Simulation summary

r2SCAN-D4//ωB97X-D3(BJ) run on gaseous TaCl2(OH), name: dichloro(hydroxo)tantalum (remark: not checked against measurements) finished: VDE of the anion = 1.24 eV
r2SCAN-D4//ωB97X-D3(BJ) run on gaseous ReF, name: rhenium monofluoride (remark: not checked against measurements) finished: VDE of the anion = 1.47 eV
CCSD(T)//ωB97X-D3(BJ) run on gaseous W(OH)2, name: dihydroxotungsten (remark: not checked against measurements) finished: VDE of the anion = 1.34 eV
r2SCAN-D4//ωB97X-D3(BJ) run on gaseous SiF3(NEt2), name: (diethylamino)trifluorosilane (remark: not checked against measurements; the ion is at best metastable) finished: VDE of the anion = 1.73 eV
B2GP-PLYP-D3(BJ)//ωB97X-D3(BJ) run on gaseous TaOCl, name: chlorooxotantalum (remark: not checked against measurements) finished: VDE of the anion = 1.91 eV
B2GP-PLYP-D3(BJ)//ωB97X-D3(BJ) run on gaseous Ir(OH)2, name: dihydroxoiridium (remark: not checked against measurements) finished: VDE of the anion = 2.17 eV
ωB97M-V//ωB97X-D3(BJ) run on gaseous c-C4F6, name: hexafluorocyclobutene (remark: not checked against measurements) finished: VDE of the anion = 2.19 eV
ωB97M-V//ωB97X-D3(BJ) run on gaseous MnMe(CO), name: carbonyl(methyl)manganese (remark: not checked against measurements; spin-contaminated) finished: VDE of the anion = 0.81 eV
ωB97M-V//ωB97X-D3(BJ) run on gaseous FeH2(CO), name: carbonyldihydridoiron (remark: not checked against measurements) finished: VDE of the anion = 2.10 eV
PBE0-D3(BJ)//ωB97X-D3(BJ) run on gaseous RhCp(CO)(OH2), name: aqua(carbonyl)(cyclopentadienyl)rhodium (remark: not checked against measurements; lacks the spin-orbit correction) finished: vertical photodetachment energy of the anion (loosely associated fragments) = 2.18 eV
PBE0-D3(BJ)//ωB97X-D3(BJ) run on gaseous YCp, name: (cyclopentadienyl)yttrium (remark: not checked against measurements) finished: VDE of the anion = 0.58 eV
ωB97M-V//ωB97X-D3(BJ) run on gaseous MnO2F, name: fluorodioxomanganese (remark: not checked against measurements; a ground state's spin is unsure; spin-contaminated) finished: VDE of the anion = 3.81 eV
ωB97M-V//ωB97X-D3(BJ) run on gaseous SiH3Cl, name: chlorosilane (remark: not checked against measurements; the ion is at best metastable) finished: VDE of the anion = 1.78 eV
r2SCAN-D4//ωB97X-D3(BJ) run on gaseous Ti(SH)2, name: bis(sulfanyl)titanium (remark: not checked against measurements; a ground state's spin is unsure; not a one-electron transition, so may not be a spectrum's first strong band) finished: VDE of the anion = 1.25 eV
r2SCAN-D4//ωB97X-D3(BJ) run on gaseous benzotriazole (remark: not checked against measurements; more diffuse functions might bind the anion more; the ion is at best metastable) finished: VDE of the anion = 0.13 eV
B2GP-PLYP-D3(BJ)//ωB97X-D3(BJ) run on gaseous VI2, name: vanadium diiodide (remark: not checked against measurements; an electronic state is unsure; probably a little low, as the bonds to iodine come out too short) finished: VDE of the anion = 2.07 eV
B2GP-PLYP-D3(BJ)//ωB97X-D3(BJ) run on gaseous Mo(CO)2, name: dicarbonylmolybdenum (remark: not checked against measurements) finished: VDE of the anion = 1.46 eV
CCSD(T)//ωB97X-D3(BJ) run on gaseous Y(MeCp), name: (methylcyclopentadienyl)yttrium (remark: not checked against measurements) finished: VDE of the anion = 0.35 eV
CCSD(T)//ωB97X-D3(BJ) run on gaseous B(NH3), name: ammineboron (remark: not checked against measurements) finished: vertical photodetachment energy of the anion (loosely associated fragments) = 1.91 eV
B2GP-PLYP-D3(BJ)//ωB97X-D3(BJ) run on gaseous Hacnac, name: 4-methylamino-3-penten-2-one (remark: not checked against measurements; more diffuse functions might bind the anion more; the ion is at best metastable) finished: VDE of the anion = -0.02 eV
PBE0-D3(BJ)//ωB97X-D3(BJ) run on gaseous RuCl2(OH), name: dichloro(hydroxo)ruthenium (remark: not checked against measurements) finished: VDE of the anion = 3.52 eV
ωB97M-V//ωB97X-D3(BJ) run on gaseous RhF, name: rhodium monofluoride (remark: not checked against measurements; a ground state's spin is unsure; not a one-electron transition, so may not be a spectrum's first strong band) finished: VDE of the anion = 1.22 eV
r2SCAN-D4//ωB97X-D3(BJ) run on gaseous IrCp(CNMe), name: (cyclopentadienyl)(methyl isocyanide)iridium (remark: not checked against measurements) finished: VDE of the anion = 1.67 eV
r2SCAN-D4//ωB97X-D3(BJ) run on gaseous GeEt3Cl, name: chlorotriethylgermane (remark: not checked against measurements; the ion is at best metastable) finished: VDE of the anion = 1.94 eV